DFT results

Y on W's site in WC (P-6m2) (rich limits set by the pure elements or spontaneous vacancies, ignoring other compounds) was studied in PBEsol on r2SCAN geometries (remark: not checked against measurements; may not be converged with the cell's size), where its dissolution energy of Y from bulk Y (W-rich) equals 3.98 eV and its dissolution energy of Y from bulk Y (C-rich) equals 3.49 eV. One triplet O2 molecule in GeS₂ glass (most stable site in a single supercell, center 2.77 Å from the nearest unperturbed host atom, shortest guest–host distance d(O–S) = 3.29 Å) was studied in rev-vdW-DF2 on r2SCAN+rVV10 geometries (remark: not checked against measurements; a learned potential made the glass; the search can miss sites where the gas takes an electron or reacts), where its binding energy of the dissolved species in the host (free gas as zero, negative if bound) equals -0.22 eV. H bound to the N vacancy in Ta₄N₃ (I4/mmm) (lowest-energy N site, H coordinated by 6 Ta, vacancy formation energy included, H referenced to H₂ gas and N to the pure element) was studied in RPBE on rescaled r2SCAN geometries (remark: not checked against measurements; a site further from the vacancy may bind it more), where its E_sol (no ZPE) equals 1.33 eV and its dissolution energy with r2SCAN zero-point correction equals 1.37 eV. Within optB86b-vdW on r2SCAN geometries, Sn on Os's site in Os (P63/mmc) (remark: not checked against measurements) is found to have an E_sol(Sn) vs. bulk Sn of 1.95 eV. Ta on Si's site in Pd2Si (P-62m) (the lowest of the inequivalent sites, rich limits set by the pure elements or spontaneous vacancies, ignoring other compounds) was studied in RPBE on r2SCAN geometries (remark: not checked against measurements), where its dissolution energy of Ta from bulk Ta (Pd-rich) equals -0.32 eV and its dissolution energy of Ta from bulk Ta (Si-rich) equals 1.66 eV. Within PBEsol on r2SCAN geometries, Pt at the Zr position (Pt_{Zr}) in ZrB₂ (P6/mmm) (remark: not checked against measurements; may not be converged with the cell's size) is found to have a Pt impurity formation energy, referenced to bulk Pt and bulk Zr of 5.59 eV. Y on Pt's site in PtAl2 (Fm-3m) was studied in RPBE on r2SCAN geometries (remark: not checked against measurements), where its Y impurity formation energy, referenced to bulk Y and bulk Pt equals 3.29 eV. Within PBEsol on r2SCAN geometries, Zn at the O position (Zn_{O}) in IrO₂ (P4₂/mnm) (chemical potentials bounded by the elemental phases or spontaneous vacancy formation, competing compounds not considered) (remark: not checked against measurements) is found to have a dissolution energy of Zn from bulk Zn (Ir-rich) of 3.17 eV and a dissolution energy of Zn from bulk Zn (O-rich) of 4.50 eV. Within RPBE on r2SCAN geometries, Ge on Al's site in Ti2AlC (P63/mmc) (remark: not checked against measurements) is found to have a Ge impurity formation energy, referenced to bulk Ge and bulk Al of -0.47 eV. Within RPBE on r2SCAN geometries, Ag at the Ti position (Ag_{Ti}) in TiRu (Pm3̄m) (chemical potentials bounded by the elemental phases or spontaneous vacancy formation, competing compounds not considered) (remark: not checked against measurements; may not be converged with the cell's size) is found to have a dissolution energy of Ag from bulk Ag (Ru-rich) of 1.05 eV and a dissolution energy of Ag from bulk Ag (Ti-rich) of 2.53 eV. Pt in an interstitial position (Ptᵢ) in TaTiN₂ (I4₁/amd) (chemically ordered alloy) was studied in RPBE on r2SCAN geometries (remark: not checked against measurements; it pushes an atom of N off its site), where its E_sol(Pt) vs. bulk Pt equals 8.49 eV. Within PBEsol on r2SCAN geometries, K at the Al position (K_{Al}) in Al₂Au (Fm3̄m) (chemical potentials bounded by the elemental phases or spontaneous vacancy formation, competing compounds not considered) (remark: not checked against measurements; may not be converged with the cell's size) is found to have a dissolution energy of K from bulk K (Au-rich) of 2.55 eV and a dissolution energy of K from bulk K (Al-rich) of 3.23 eV. Within PBEsol on r2SCAN geometries, one excess Ti atom in hydrogenated a-SiN at 20 at.% H (charge state q = 0, lowest-energy site per supercell, averaged over supercells) (remark: not checked against measurements; the glass is a bond-switching model; this method may prefer other sites) is found to have an E_sol vs. bulk Ti of 0.05 eV and a solution energy referenced to the isolated Ti atom of -5.78 eV. Rh at the B position (Rh_{B}) in HfB₂ (P6/mmm) (chemical potentials bounded by the elemental phases or spontaneous vacancy formation, competing compounds not considered) was studied in optB86b-vdW on r2SCAN geometries (remark: not checked against measurements; may not be converged with the cell's size), where its dissolution energy of Rh from bulk Rh (Hf-rich) equals 2.89 eV and its dissolution energy of Rh from bulk Rh (B-rich) equals 4.45 eV. Within RPBE on rescaled r2SCAN geometries, O bound to the Si vacancy in ZrSi₂ (Cmcm) (minimum-energy V_Si site, O neighbors: 1 Si + 2 Zr, incl. E_f(V_Si), μ_O from O₂(g), μ_Si from elemental Si) (remark: not checked against measurements) is found to have an E_sol (no ZPE) of -1.11 eV and a dissolution energy with r2SCAN zero-point correction of -1.08 eV. Within optB86b-vdW on r2SCAN geometries, Co in an interstitial position (Coᵢ) in Ni₂Si (Pnma) (remark: not checked against measurements; it pushes an atom of Ni off its site) is found to have an E_sol(Co) vs. bulk Co of 3.12 eV. C bound to the Si vacancy in TaSi₂ (P6₂22) (C with 5 Si and 5 Ta neighbors, incl. Si vacancy formation, μ_C from CH₄ with H₂ as product, μ_Si from pure Si) was studied in RPBE on rescaled r2SCAN geometries (remark: not checked against measurements), where its E_sol (no ZPE) equals 4.71 eV and its dissolution energy with r2SCAN zero-point correction equals 4.11 eV. Within PBEsol on rescaled r2SCAN geometries, He trapped at a vacancy of Ni in Ni2Al3 (P-3m1) (He next to 8 Al and 5 Ni, including the vacancy's formation, He taken from He gas, removed Ni referred to the pure element) (remark: not checked against measurements; a site further from the vacancy may bind it more) is found to have an E_sol (no ZPE) of 3.57 eV and a dissolution energy with r2SCAN zero-point correction of 3.67 eV. Within PBEsol on r2SCAN geometries, amorphous HfO₂ with one added Fe atom (charge state q = 0, lowest-energy site per supercell, averaged over supercells) (remark: not checked against measurements; a learned potential made the glass; charge or spin leaves the guest in some cells; the glass settled further in some cells) is found to have an E_sol vs. bulk Fe of 2.43 eV and a solution energy referenced to the isolated Fe atom of -3.23 eV. Within PBEsol on rescaled r2SCAN geometries, one sulfur atom captured by a single vacancy in Pt (Fm3̄m) (relative to the vacancy-free host, S adjacent to 8 Pt, H₂S as S source and H₂ as by-product) (remark: not checked against measurements; run without spin, though r2SCAN would give the crystal moments) is found to have an E_sol (no ZPE) of 1.23 eV and a dissolution energy with r2SCAN zero-point correction of 1.14 eV. Within RPBE on r2SCAN geometries, Ru at the Al position (Ru_{Al}) in AlOs (Pm3̄m) (chemical potentials bounded by the elemental phases or spontaneous vacancy formation, competing compounds not considered) (remark: not checked against measurements) is found to have a dissolution energy of Ru from bulk Ru (Os-rich) of 1.13 eV and a dissolution energy of Ru from bulk Ru (Al-rich) of 1.85 eV. Within r²SCAN, Ir in an interstitial position (Irᵢ) in NiSi (Pnma) (remark: not checked against measurements; it pushes an atom of Ni off its site) is found to have an E_sol(Ir) vs. bulk Ir of 0.18 eV. One Xe atom in hydrogenated amorphous silicon, with 10% H (modelled as H12Si108) (at one cell's lowest site, centred 2.55 Å from the nearest atom of the undisturbed glass, closest contact Xe to H 2.72 Å) was studied in PBE0-D3(BJ) on r2SCAN+rVV10 geometries (remark: not checked against measurements; a learned potential made the glass), where its binding energy of the dissolved species in the host (free gas as zero, negative if bound) equals -0.37 eV. Within RPBE on r2SCAN geometries, Ti in an interstitial position (Tiᵢ) in IrSi (Pnma) (remark: not checked against measurements; it pushes an atom of Ir off its site) is found to have an E_sol(Ti) vs. bulk Ti of 0.92 eV.